DFT results

* OsSiS (Pmn21): HSE calculated least direct gap 1.61 eV, calculated band gap with spin-orbit coupling 0.83 eV